First-principles data

Within rev-vdW-DF2, adsorbed SiH2Br2 on the Mo–Si-terminated t-MoSi2(110) surface (t = tetragonal) (remark: some starts fell apart, so it may be short-lived) is found to have a shortest Si(adsorbate)–Si(surface) bond length of 2.72 Å.